Calculated properties

* Sr2Eu2P2O (space group I4/mmm): r²SCAN+rVV10 cell volume per atom 25.0 Å³/atom